DFT results

formula  symmetry  functional  largest atom-resolved magnetic moment [μ_B]  J_s [T]  absolute value of the spin polarization at E_F [%]  energy of the lowest non-ferromagnetic order relative to the ferromagnetic state [meV per magnetic atom]
triclinic F1 Ir1 O3  P-1, #2  r2SCAN+rVV10  1.14  0.00  0.00  -22